First-principles data

crystal, system, method, remark, result
Al(CH3)(ads) on Mo(111), cell cross-section 1.2 nm^2, rev-vdW-DF2, not checked against measurements, "average formation energy per adsorbate at a coverage of 0.8 nm⁻², relative to bulk Al and gas-phase CH4 and H2 -1.15 eV; average formation energy per adsorbate at a coverage of 2.5 nm⁻², relative to bulk Al and gas-phase CH4 and H2 -1.24 eV; average formation energy per adsorbate at a coverage of 4.2 nm⁻², relative to bulk Al and gas-phase CH4 and H2 -1.23 eV; average formation energy per adsorbate at a coverage of 5.8 nm⁻², relative to bulk Al and gas-phase CH4 and H2 -1.12 eV; average formation energy per adsorbate at a coverage of 6.7 nm⁻², relative to bulk Al and gas-phase CH4 and H2 -1.09 eV; average formation energy per adsorbate at a coverage of 8.3 nm⁻², relative to bulk Al and gas-phase CH4 and H2 -0.90 eV"
CH3O(ads) on Ir(211), cell cross-section 1.09 nm^2, optB88-vdW//rev-vdW-DF2, "the surface itself rearranges; a forced packing, past saturation", "ΔEf per adsorbate at θ = 13.7 nm⁻² (ref. CH4(g), H2O(g), H2(g)) 1.81 eV"